Relaxed structures from a DFT study of the gas-phase addition MoO2Cl2 + SiCl(CH3)3 → MoO(Si(CH3)3(O))Cl3

They can include metastable forms and fragments. Learned potentials proposed many of the starting structures.

A free molecule (3 C, 3 Cl, 9 H, 1 Mo, 2 O and 1 Si atoms, singlet), relaxed in ωB97X-D3(BJ):
19
pbc="F F F"
Mo -0.322 -1.646 1.876
C 0.995 -0.706 -1.149
H 1.862 -0.958 -0.52
H 1.381 -0.337 -2.113
H 0.424 -1.626 -1.352
Si -0.067 0.606 -0.366
C 0.898 2.119 0.096
H 1.729 1.856 0.768
H 1.318 2.596 -0.804
H 0.257 2.854 0.607
C -1.599 0.957 -1.349
H -2.183 0.035 -1.494
H -1.336 1.36 -2.34
H -2.237 1.694 -0.836
O -0.627 -0.038 1.12
Cl 1.769 -0.877 2.498
Cl 0.731 -3.67 1.659
Cl -1.865 -2.547 0.404
O -1.129 -1.671 3.297
